Calculated properties

GGA-PBEsol predicts that P42/nmc tetragonal Hf₀.₇₅Zr₀.₂₅O₂, La on 12.5% of cation sites, compensating O vacancies on 3.12% of O sites (zero stress, one Hf₂₁Zr₇La₄O₆₂ special quasirandom structure (SQS)) (remark: not checked against measurements; the tetragonal cell is distorted, and is tetragonal only on average; nearer to cubic than to tetragonal) has a shortest edge length of the pseudo-cubic unit cell of 5.140 Å, a middle pseudocubic lattice parameter of 5.151 Å and a length of the longest pseudocubic cell edge of 5.157 Å.

r²SCAN gives ZrO₂ + 3.12 at.% Ba (cation basis), orthorhombic Pbca, antipolar, with 1.56% of O sites empty to balance the dopant charge (-2% biaxial strain relative to the polar phase's (111) plane, lowest-energy orientation for this phase, one Zr₃₁BaO₆₃ SQS cell) (remark: not checked against measurements) a shortest edge length of the pseudo-cubic unit cell of 5.023 Å, a middle pseudocubic lattice parameter of 5.100 Å and a length of the longest pseudocubic cell edge of 5.256 Å.

LDA gives monoclinic HfO₂ (space group P21/c) with cerium at a cation fraction of 12.5% filling one adjacent cation plane after another, the planes being normal to the polar phase's a axis (no applied stress or strain, modeled with a Hf₂₈Ce₄O₆₄ cell) a shortest edge length of the pseudo-cubic unit cell of 5.109 Å, a middle pseudocubic lattice parameter of 5.179 Å and a length of the longest pseudocubic cell edge of 5.248 Å.

r²SCAN gives ZrO₂ with the monoclinic P21/c structure and 6.25% cationic substitution by Ce (+1% biaxial strain relative to the polar phase's (001) plane, lowest-energy orientation for this phase, one Zr₃₀Ce₂O₆₄ SQS cell) (remark: not checked against measurements) a shortest edge length of the pseudo-cubic unit cell of 5.149 Å, a middle pseudocubic lattice parameter of 5.292 Å and a length of the longest pseudocubic cell edge of 5.358 Å.